Calculated properties

With r²SCAN, we obtain for SrHfO3 (P4mm) a number of electrons in occupied 5d states per Hf atom of 1.8, a DOS-weighted average of E − E_VBM over occupied Hf 5d states of -3.00 eV, a number of electrons in occupied 2p states per O atom of 5.1 and a DOS-weighted average of E − E_VBM over occupied O 2p states of -1.90 eV.
Calculations on Tl2TiS4 (Pbca) with r2SCAN+rVV10 shifted to the HSE06 gap yield a refractive index for 589 nm light polarised parallel to the a-axis of 4.40, a refractive index at 589 nm for light polarized along b of 3.56 and a RI at 589 nm (along c) of 3.41.
With r²SCAN, we obtain for Ca2IrAuN (P4/mmm) a Fermi-level density of states g(E_F) in the presence of SOC of 0.33 per eV per atom.
With r²SCAN, we obtain for AgCrSnSe4 (Imma) an enthalpy of formation of -0.55 eV atom⁻¹.